As6Rh7Yb4 (space group Im-3m), neutral Yb vacancy, vs. pure elements, 34 atoms/cell by optPBE-vdW (remark: doubtful: it includes the strain energy of another functional's geometry) -> ΔE_f 3.28 eV
Cs2IrFCl5 (space group I4mm), neutral F interstitial, 36-atom cell, from the pure elements by vdW-DF-cx (remark: doubtful: it includes the strain energy of another functional's geometry) -> ΔE_f -0.92 eV
LaNaO6Ti2 (space group R3), neutral Ti vacancy (site 1 of 2), vs. pure elements, 40 atoms/cell by SevenNet-l3i5 (machine-learned potential) -> ΔE_f 14.28 eV
Ca2Pd6As3 (space group P31m), neutral As-on-Pd antisite (10-fold site), 33-atom cell, from the pure elements by PET-OMat-S (machine-learned potential) -> ΔE_f 0.34 eV
MgO6Zn5 (space group P2), neutral O vacancy (next to 4 Zn), vs. pure elements, 24 atoms/cell by r²SCAN -> ΔE_f 4.24 eV
Ag5Cu (space group P4/mmm), neutral Ag interstitial, 24-atom cell, Cu-rich growth conditions by r2SCAN+SOC (remark: doubtful: it includes the strain energy of another functional's geometry) -> ΔE_f 1.93 eV
Al2TiV (space group I4/mmm), neutral Ti antisite on the vanadium site, vs. pure elements, 36 atoms/cell by r2SCAN+rVV10 -> ΔE_f -0.26 eV
As2Si, neutral Si vacancy (site 2 of 2) in a sheet, 48-atom cell, As-rich growth conditions by HSE -> ΔE_f 2.04 eV
HfO4Sn (space group P-421m), neutral O vacancy (next to 1 Hf and 2 Sn), vs. pure elements, 24 atoms/cell by SCAN (remark: doubtful: it includes the strain energy of another functional's geometry) -> ΔE_f 4.94 eV
Hg5MgSeTe5 (space group P1), neutral Hg vacancy (site 1 of 5), vs. pure elements, 36 atoms/cell by GGA-PBEsol -> ΔE_f 1.60 eV
Mo3S4Se4Ti (space group P3m1), neutral S vacancy (site 1 of 4), vs. pure elements, 36 atoms/cell by rVV10 -> ΔE_f 3.26 eV
Al4Co5Mn (space group P4/mmm), neutral Co vacancy (site 1 of 3), vs. pure elements, 40 atoms/cell by r2SCAN+rVV10 -> ΔE_f 1.50 eV
BaCF2MnO3 (space group P63/m), neutral Mn vacancy, vs. pure elements, 48 atoms/cell by r²SCAN -> ΔE_f 3.35 eV
CrNbO6Sr2 (space group C2/m), neutral Sr vacancy, vs. pure elements, 30 atoms/cell by r²SCAN (remark: not the ground state) -> ΔE_f 7.41 eV
NbTe5 (space group Cmcm), neutral Te vacancy (6-fold site), 36-atom cell, Nb-rich growth conditions by r2SCAN+rVV10 (remark: doubtful: it includes the strain energy of another functional's geometry) -> ΔE_f 0.20 eV
Hf2MoN3 (space group P-6m2), neutral Hf antisite on the Mo site, vs. pure elements, 48 atoms/cell by r2SCAN+D3(BJ) (remark: doubtful: it includes the strain energy of another functional's geometry) -> ΔE_f -4.68 eV
Sc4ZrO (space group P-1), neutral Zr interstitial, 36-atom cell, from the pure elements by HSE (remark: doubtful: it includes the strain energy of another functional's geometry) -> ΔE_f 2.55 eV
SSc4Se5 (space group C2/m), neutral Sc vacancy (next to 1 S and 5 Se), vs. pure elements, 30 atoms/cell by LDA (remark: doubtful: it includes the strain energy of another functional's geometry) -> ΔE_f 5.84 eV
P2SbSr4 (space group I-42d), neutral Sb antisite on the P site, vs. pure elements, 28 atoms/cell by MACE-MPA-0 (machine-learned potential) -> ΔE_f 0.17 eV
GeMg3N8Si4 (space group C2), neutral N vacancy (site 3 of 4), vs. pure elements, 32 atoms/cell by MACE-MPA-0 (machine-learned potential) -> ΔE_f 4.39 eV
Sr5Tl3 (space group Fmmm), neutral Sr vacancy (site 1 of 3), 32-atom cell, Tl-rich growth conditions by r²SCAN -> ΔE_f 0.68 eV
AgBa2 (space group P31m), neutral Ba vacancy (11-fold site), 27-atom cell, Ba-rich growth conditions by GGA-PBEsol -> ΔE_f 0.61 eV
zinc-blende InAs (space group F-43m), neutral In-on-As antisite, 32-atom cell, As-rich by LDA (remark: doubtful: it includes the strain energy of another functional's geometry) -> ΔE_f 2.08 eV
InPdZr6 (space group Pm-3), neutral Pd vacancy, vs. pure elements, 32 atoms/cell by r²SCAN -> ΔE_f 3.95 eV